- dangling bond on a Ga atom bonded to three N, with O added, near the interface of SiO2 on the polar orientations of Al0.25Ga0.75N, depth 0.6 Å in Al0.25Ga0.75N from interface 1 between metal-polar (0001) Al0.25Ga0.75N and SiO2: r²SCAN (remark: one site in one model; the site was built around H, so may be tight; a lower structure may be missing; the passivant also bonds to other atoms; not checked against measurements) passivation reaction energy Er (products minus reactants) using O2 molecules as the reference, with the Fermi level halfway between the Al0.25Ga0.75N band edges -1.59 eV, passivation reaction energy (negative if exothermic) from H2O, releasing H2 (Fermi level at mid-gap of Al0.25Ga0.75N) 0.89 eV
- a Si dangling bond (backed by two Si and one O) with added O near the interface of Al2O3 on Si(001), 0.6 Å into the Si from interface 2, the lower (001) face of Si against Al2O3: r²SCAN (remark: one site in one model; the site was built around H, so may be tight; a lower structure may be missing; the passivant also bonds to other atoms; not checked against measurements) passivation energy E_pass vs. molecular O2 (EF = Ev + Eg/2 of Si, exothermic if negative) -4.93 eV, passivation reaction energy (negative if exothermic) from H2O, releasing H2, Fermi level at mid-gap of Si -2.44 eV
- near-interface V_N–O defect in the Al2O3/Al0.25Ga0.75N(0001) stack, depth 1.5 Å in the Al0.25Ga0.75N, Ga-polar (0001) face against Al2O3, interface 1: r²SCAN (remark: one site in one model; the defect moves or rebonds away from this site; not checked against measurements) passivation reaction energy Er (products minus reactants) using O2 molecules as the reference, with the Fermi level halfway between the Al0.25Ga0.75N band edges -4.76 eV, passivation reaction energy (negative if exothermic) from H2O, releasing H2 (Fermi level at mid-gap of Al0.25Ga0.75N) -2.28 eV
- regular Ge-Ge bond with an added O atom near the nitrided GeO2/Ge(001) interface, z = 1.1 Å into Ge, with z = 0 at interface 2: HSE06 (remark: one site in one model; the defect moves or rebonds away from this site; not checked against measurements) passivation energy E_pass vs. molecular O2 (EF = Ev + Eg/2 of Ge, exothermic if negative) -2.07 eV, passivation reaction energy (negative if exothermic) from H2O, releasing H2, Fermi level at mid-gap of Ge 0.55 eV